{"compound": "bare Si0.5Ge0.5(100) in the p(2×2) buckled-dimer reconstruction", "system": "surface Si atom (bonded to Si and 2 Ge, and to Cl of the adsorbate; 0.4 Å below the adsorbate-free surface's top heavy atom) beside reacted TiCl4 (split into Cl3Ti (on Ge and Si) and Cl (on Si)), coverage 0.82 per nm²", "method": "HSE06 ΔSCF on r²SCAN+rVV10 geometries", "remark": "its lab check passed, but had no case like this; one random arrangement of the alloy; other products may be lower", "Si 2p3/2 core-level binding energy (CLBE, from the surface's pre-adsorption vacuum level, aligned to one measured peak) [eV]": 104.79, "silicon 2p3/2 core-electron binding energy shift (ΔCEBE) from the same level in the substrate [eV]": 0.56}